Calculated properties

compound; symmetry; theory; m_e* [mₑ]
La1 Li2 Te4 Y1; P2/m, No. 10; r²SCAN+rVV10; 0.47